YbEuI4 in P2/m; r2SCAN+rVV10; m(Eu): 6.93 μ_B
ZnPd3Sr2Sb4 in P-4m2; DFT-r2SCAN; C_abs/V of a small sphere in water (400–700 nm): 19 μm²/μm³; C_abs/V of a small sphere in water (700–1350 nm): 9.9 μm²/μm³